Calculated properties

DFT-PBE gives Y3AlO6 in Cm a theoretical energy band gap of 3.52 eV.
DFT-r2SCAN predicts that cubic GeTe in Fm-3m has a theoretical direct band gap of 0.189 eV.
MACE-MPA-0 (machine-learned potential) predicts that GeAs2S2Te2 in Cm (remark: without LO-TO splitting) has a highest Γ-point phonon frequency of 360 1/cm.
PET-OMat-S+D3(BJ) (machine-learned potential) gives Na2MgSe2 in Ibam a Hill shear modulus of 10.88 GPa, a Young's modulus (Voigt–Reuss–Hill average) of 28.91 GPa, an isotropic Poisson ratio (VRH) of 0.329, a longitudinal wave speed cL in a polycrystal of 3.706 km/s, a transverse wave speed cT in a polycrystalline solid of 1.872 km/s and an elastic Debye temperature θD of 215.4 K.
rev-vdW-DF2 predicts that Sc2Ge3Te6 in R3m (biaxially strained by +2% in the (0001) plane) has a strain perpendicular to the (0001) plane of -1.963 %.
PET-OMat-S (machine-learned potential) predicts that W7Ru in P-4m2 has a second-order elastic constant C44 of 81.70 GPa, an isotropic Poisson ratio (VRH) of 0.327, a longitudinal wave speed cL in a polycrystal of 4.876 km/s, a transverse wave speed cT in a polycrystalline solid of 2.474 km/s and an elastic Debye temperature θD of 326.5 K.
TPSS gives ThCr2Si2-type LaPd2As2 (biaxially strained by +4.5% in the (001) plane) a N(E) within ~0.2 eV of EF of 0.341 states/eV per atom.
DFT-PBE predicts that LiAgBrI in R3m has a density of 5.077 g/cm³, an average nearest-neighbour interatomic distance of 2.855 Å, a unit-cell parameter a of 4.228 Å, a lattice constant c of 20.38 Å and a ⟨dNN⟩ (Li site, 6-fold coordination) of 2.949 Å.
WC predicts that MgCdS2 in P3m1 (pressure: 8 GPa) has a theoretical energy band gap of 2.25 eV.
DFT-PBE gives Er2V12GaGe11 in P-6m2 an E_f of -0.42 eV per atom.
MACE-MPA-0 (machine-learned potential) predicts that cubic perovskite CsPbF3 has a lowest zone-center optical phonon frequency (negative if imaginary) of -28.30 1/cm.
DFT-r2SCAN predicts that FeB-type TiSi in Pnma has a N(E) within ~0.2 eV of EF of 0.259 states/eV per atom.
DFT-PBE predicts that MnNiP in P-62m (biaxially strained by +1.6% in the (0001) plane) has a magnetic moment per atom of 0.79 μB/atom.
DFT-PBEsol gives Ba2TiRuO6 in Fm-3m a magnetic moment per atom of 0.18 μB/atom.
DFT-PBEsol gives xenotime-type ScPO4 (biaxially strained by +0.5% in the (001) plane) a strain perpendicular to the (001) plane of -0.290 %.
DFT (LDA) predicts that GeSiO4 in Cmmm (remark: without LO-TO splitting) has a highest Γ-point phonon frequency of 894 1/cm.
DFT-PBEsol predicts that Ag2BiGaO4 in P-3m1 has an E_f of -0.90 eV per atom.
PET-OMat-S (machine-learned potential) gives K2Hg3Si2S8 in C2 an E_f of -0.68 eV per atom.
MACE-MPA-0 (machine-learned potential) predicts that HfZrTi2Se8 in Pmm2 has a lowest zone-center optical phonon frequency (negative if imaginary) of -106.1 1/cm.
EAM (force field) predicts that hexagonal close-packed Pt has a second-order elastic constant C44 of 42.37 GPa, an isotropic Poisson ratio (VRH) of 0.395, a longitudinal wave speed cL in a polycrystal of 4.054 km/s, a transverse wave speed cT in a polycrystalline solid of 1.688 km/s and an elastic Debye temperature θD of 229.3 K. When Pt (Fm-3m) is measured, the transverse speed of sound is 1681 m/s, or 1.681 km/s (polycrystal, 293 K). When Pt (phase not stated) is measured, the Poisson's ratio is 0.39 (polycrystal, annealed, 99.99% pure), the longitudinal speed of sound is 3.96 km/s (plate (bulk) velocity) and the Debye temperature is 225 K (100 to 300 K, calorimetric, chosen to fit specific heat at 100-300 K).
LAK predicts that Sc2AlN3 in C2/m has a volume of 10.6 Å³ per atom.
DFT-r2SCAN gives CrB-type CaSi in Cmcm (at 2 GPa) (remark: doubtful) a ⟨vF⟩ of 3.682 10⁵ m/s.
DFT-PBE gives KPtS6I in P312 (biaxially strained by +0.75% in the (10-10) plane) a N(E) within ~0.2 eV of EF of 0.837 states/eV per atom.
DFT-PBE gives Fe2GeS4 in Fd-3m (biaxially strained by -1.6% in the (001) plane) a theoretical energy band gap of 0.00 eV. In experiments on unstrained Fe2GeS4 (Pnma), the band gap is 1.36 eV (direct).